r2SCAN with spin–orbit coupling predicts that Heusler LiNi$_2$Sn (geometry optimized at the r²SCAN level) (remark: the lattice has imaginary phonons at 295 K in one or more functionals) has a ballistic conductance per unit area across the (001) plane of 0.999 ×10¹⁵ S/m², a ballistic conductance per unit area across the (110) plane of 1.01 ×10¹⁵ S/m² and a ballistic conductance per unit area across the (111) plane of 1.04 ×10¹⁵ S/m².
r2SCAN with spin–orbit coupling gives YPt$_2$Si$_2$ [No. 129] (geometry optimized at the r²SCAN level) a ballistic conductance per unit area across the (001) plane of 0.333 ×10¹⁵ S/m², a ballistic conductance per unit area across the (100) plane of 0.629 ×10¹⁵ S/m², a ballistic conductance per unit area across the (110) plane of 0.622 ×10¹⁵ S/m², a ballistic conductance per unit area across the (101) plane of 0.593 ×10¹⁵ S/m² and a ballistic conductance per unit area across the (111) plane of 0.604 ×10¹⁵ S/m².
HSE predicts that HfRhSn [No. 190] (geometry optimized at the r²SCAN level) has a ballistic conductance per unit area across the (0001) plane of 0.319 ×10¹⁵ S/m², a ballistic conductance per unit area across the (10$\bar{1}$0) plane of 0.114 ×10¹⁵ S/m², a ballistic conductance per unit area across the (11$\bar{2}$0) plane of 0.116 ×10¹⁵ S/m² and a ballistic conductance per unit area across the (10$\bar{1}$1) plane of 0.229 ×10¹⁵ S/m².
r2SCAN with spin–orbit coupling gives LuNiBC [P4/nmm] (r2SCAN structure) a ballistic conductance per unit area across the (001) plane of 0.347 ×10¹⁵ S/m², a ballistic conductance per unit area across the (100) plane of 0.284 ×10¹⁵ S/m², a ballistic conductance per unit area across the (110) plane of 0.310 ×10¹⁵ S/m², a ballistic conductance per unit area across the (101) plane of 0.304 ×10¹⁵ S/m² and a ballistic conductance per unit area across the (111) plane of 0.315 ×10¹⁵ S/m².
GGA-PBEsol predicts that Ca2Pd2Cd [Immm] (r2SCAN structure, axes a < b < c) has a ballistic conductance per unit area across the (001) plane of 0.403 ×10¹⁵ S/m², a ballistic conductance per unit area across the (100) plane of 0.609 ×10¹⁵ S/m², a ballistic conductance per unit area across the (010) plane of 0.502 ×10¹⁵ S/m², a ballistic conductance per unit area across the (110) plane of 0.583 ×10¹⁵ S/m², a ballistic conductance per unit area across the (101) plane of 0.606 ×10¹⁵ S/m² and a ballistic conductance per unit area across the (011) plane of 0.489 ×10¹⁵ S/m².
LAK predicts that K$_2$Ni$_{12}$As$_7$ [No. 174] (geometry optimized at the r²SCAN level) has a ballistic conductance per unit area across the (0001) plane of 0.566 ×10¹⁵ S/m², a ballistic conductance per unit area across the (10$\bar{1}$0) plane of 0.238 ×10¹⁵ S/m², a ballistic conductance per unit area across the (11$\bar{2}$0) plane of 0.237 ×10¹⁵ S/m² and a ballistic conductance per unit area across the (10$\bar{1}$1) plane of 0.522 ×10¹⁵ S/m².
r2SCAN with spin–orbit coupling gives BaCu$_2$Ga [No. 166] (geometry optimized at the r²SCAN level) a ballistic conductance per unit area across the (0001) plane of 0.188 ×10¹⁵ S/m², a ballistic conductance per unit area across the (10$\bar{1}$0) plane of 0.628 ×10¹⁵ S/m², a ballistic conductance per unit area across the (11$\bar{2}$0) plane of 0.609 ×10¹⁵ S/m² and a ballistic conductance per unit area across the (10$\bar{1}$1) plane of 0.618 ×10¹⁵ S/m².
LAK predicts that Zr$_5$Pb$_3$Sn [No. 193] (geometry optimized at the r²SCAN level) has a ballistic conductance per unit area across the (0001) plane of 0.415 ×10¹⁵ S/m², a ballistic conductance per unit area across the (10$\bar{1}$0) plane of 0.253 ×10¹⁵ S/m², a ballistic conductance per unit area across the (11$\bar{2}$0) plane of 0.254 ×10¹⁵ S/m² and a ballistic conductance per unit area across the (10$\bar{1}$1) plane of 0.375 ×10¹⁵ S/m².
GGA-PBEsol predicts that HfReSi [No. 189] (geometry optimized at the r²SCAN level) has a ballistic conductance per unit area across the (0001) plane of 0.291 ×10¹⁵ S/m², a ballistic conductance per unit area across the (10$\bar{1}$0) plane of 0.136 ×10¹⁵ S/m², a ballistic conductance per unit area across the (11$\bar{2}$0) plane of 0.142 ×10¹⁵ S/m² and a ballistic conductance per unit area across the (10$\bar{1}$1) plane of 0.270 ×10¹⁵ S/m².
LAK predicts that C16 Zr$_2$Ni [No. 140] (geometry optimized at the r²SCAN level) has a ballistic conductance per unit area across the (001) plane of 0.407 ×10¹⁵ S/m², a ballistic conductance per unit area across the (100) plane of 0.484 ×10¹⁵ S/m², a ballistic conductance per unit area across the (110) plane of 0.483 ×10¹⁵ S/m², a ballistic conductance per unit area across the (101) plane of 0.452 ×10¹⁵ S/m² and a ballistic conductance per unit area across the (111) plane of 0.469 ×10¹⁵ S/m².
r²SCAN predicts that LuNi [No. 62] (r2SCAN-relaxed structure, b < c < a) has a ballistic conductance per unit area across the (111) plane of 0.574 ×10¹⁵ S/m².
LAK gives YNiSn [Pnma] (r2SCAN structure, axes b < a < c) a ballistic conductance per unit area across the (001) plane of 0.334 ×10¹⁵ S/m², a ballistic conductance per unit area across the (100) plane of 0.378 ×10¹⁵ S/m², a ballistic conductance per unit area across the (010) plane of 0.540 ×10¹⁵ S/m², a ballistic conductance per unit area across the (110) plane of 0.497 ×10¹⁵ S/m², a ballistic conductance per unit area across the (101) plane of 0.361 ×10¹⁵ S/m² and a ballistic conductance per unit area across the (011) plane of 0.506 ×10¹⁵ S/m².